At the HSE12 level, I substituting for Se in TaMo3S6Se2 [P-6m2] (1 in 8) shows a DOS within ~0.4 eV of EF of 0.096 states/eV per atom.

According to HISS, a (010)-oriented orthorhombic ScRh₆Ga₅ surface [Cmmm, no. 65] (6.4 Å thick film) has a calculated band gap of 0.00 eV.

According to rVV10, rhombohedral CaBi₂S₄ [R3̄m, no. 166] has a formation energy of -1.02 eV atom⁻¹.

According to DFT (PBEsol), monoclinic ZrVO₄F [C2/m, no. 12] has a formation energy of -3.02 eV atom⁻¹.

According to r²SCAN+rVV10, Fe substituting for Pd in delafossite PdCoO2 [R-3m] (1 in 7) (remark: doubtful: the run may have ended in a false, metastable or unconverged electronic or spin state) has a ΔE_sub of -0.36 eV.

According to DFT (PBEsol), a (110)-oriented tetragonal In₂SbTe surface [P4/mmm, no. 123] (6.1 Å thick film) has a surface energy per unit area of 0.27 J/m2.

According to rev-vdW-DF2, monoclinic MoWVSe₆ [Cm, no. 8] has a magnetic moment per atom of 0.06 μ_B/atom.

According to DFT (PBEsol), Ti at the Ni position in tetragonal nickel aluminate [I4₁/amd, no. 141] (1/4 substitution) has a DOS within ~0.4 eV of EF of 0.425 states/eV per atom and a largest on-site spin moment of 1.263 μB.

As measured, SiO2 (quartz, P3121) has a mean surface energy of 0.78 J/m² (powder). At the MACE-MPA-0 (machine-learned potential) level, the (0001) surface plane of low quartz (silica) (7.3 Å thick film) shows a surface energy per unit area of 2.20 J/m2.

According to DFT (r2SCAN), a (112̄0)-oriented rhombohedral HgZnO₂ surface [R3̄m, no. 166] (9.6 Å thick film) has a surface energy per unit area of 0.52 J/m2.

At the DFT (LDA) level, a (112̄0)-oriented rhombohedral SrCoNi₂ surface [R3̄m, no. 166] (6.0 Å thick film) shows a workfunction of 3.36 eV.

According to hybrid DFT (HSE06), tetragonal PtPd₂Al [I4/mcm, no. 140] has a DOS within ~0.2 eV of EF of 0.422 states/eV per atom.

According to rev-vdW-DF2, a two-dimensional (2D) nanosheet of rhombohedral Ca₂SCl₂ [R3̄m, no. 166] (N = 2 layers) has a calculated lowest direct bandgap of 4.161 eV.

At the DFT (r2SCAN) level, a (100)-oriented monoclinic RuCu₅ surface [C2/m, no. 12] (15.4 Å thick film) shows a surface energy per unit area of 1.82 J/m2.

According to PET-OMat-S (machine-learned potential), tetragonal Ag₂AlGaTe₄ [I4̄, no. 82] has a polycrystalline transverse sound velocity of 1.731 km s⁻¹ and a Debye temperature from elastic constants of 182.7 K.

According to DFT (PBEsol), the (100) surface of Pd8AgTe2 [C2/m] (13.8 Å film) has a DOS within ~0.2 eV of EF of 0.558 states/eV per atom.

According to hybrid DFT (HSE06), the (001) surface of TiCoAl [Cmcm] (10.0 Å film) has a workfunction of 4.11 eV.

At the hybrid DFT (HSE06) level, orthorhombic Ti₆RuCu₅ [Cmm2, no. 35] shows a calculated band gap of 0.00 eV.

According to DFT (LDA), a neutral Si vacancy in Ge11Si [Pm] (48-atom cell, Si-rich) (remark: doubtful: it includes the strain energy of another functional's geometry) has a formation energy E_f of 2.78 eV.

According to BEEF-vdW, rhombohedral Tl₂InTiCl₆ [R3̄, no. 148] has a largest on-site spin moment of 0.892 μB.

According to DFT (r2SCAN), Ba2HgAsSb [P21/m] has a V/N of 37.1 A^3/atom.

According to DFT (LDA), a neutral Y interstitial in YPdGa2Al4 [P4/mmm] (32-atom cell, from the pure elements) (remark: doubtful: it includes the strain energy of another functional's geometry) has a formation energy E_f of 1.75 eV.

According to PBEsol+SOC, a (112̄0)-oriented trigonal Rh₂Co₃Ni surface [P3m1, no. 156] (3.9 Å thick film) has a magnetic moment per atom of 1.28 μ_B/atom.

At the DFT (PBEsol) level, a (101̄0)-oriented hexagonal Cd₃SSe₂ surface [P6₃mc, no. 186] (11.0 Å thick film) shows a CBM depth below vacuum of 4.53 eV.